Calculated properties

Task: estimate the r²SCAN result for Ba2PaVO6 (Fm-3m, no. 225).
Answer: K0 145 GPa, shear modulus μ 69 GPa and elastic modulus 178 GPa